First-principles data

[r²SCAN-D4//ωB97X-D3(BJ)] the gas-phase ion-pair formation e⁻ + Nb(NMe2)3 → Nb(NMe2)2⁺ + NMe2⁻ + e⁻ (remark: not checked against measurements): thermochemical threshold energy at 0 K = 8.31 eV
[B2GP-PLYP-D3(BJ)//ωB97X-D3(BJ)] gaseous B(CH2SiMe3)Cl2, name: dichloro(trimethylsilylmethyl)borane (remark: not checked against measurements; the ion is at best metastable): adiabatic electron affinity = -0.05 eV, anion vertical detachment energy = 1.09 eV
[r²SCAN with HSE06 band edges] monoclinic Al7BN8 [Cm], Zn in an interstitial position (Zn_i), chemically ordered alloy (remark: a lower state may be missing; the guest may have taken a host atom's site; the host's gap may be too narrow): transition level above valence band (+2/+1) = 2.77 eV, transition level below conduction band (+2/+1) = 2.31 eV, transition level above valence band (+1/0) = 3.50 eV, transition level below conduction band (+1/0) = 1.59 eV
[r²SCAN+rVV10] OH-terminated amorphous Al2O3 (7.2 OH nm⁻²), reaction PhSH → SPh* + H* (by S-H scission; PhSH = benzenethiol), 1.11 nm² surface unit cell (remark: one patch of a glass that a learned potential made; the slab has a lower form): H-O distance at the transition state (a bond that the reaction forms) = 1.25 Å, S-Al distance at the transition state (a bond that the reaction forms) = 2.46 Å, S-H distance at the transition state (a bond that the reaction breaks) = 1.66 Å, lower bound on the transition state's imaginary frequency = 889 cm-1